r2SCAN+SOC gives the (100) surface of CaHf2Ir2 [I4/mmm] (6.6 Å film) an electron work function of 3.80 eV.